DFT results

* Ta2CN [P3m1], -2% (0001) biaxial strain: MACE-MPA-0 (machine-learned potential) atomic volume 13 Å3/atom
* η-Cu2In [P63/mmc], at 7.5 GPa: DFT-PBEsol atomic volume 14 Å3/atom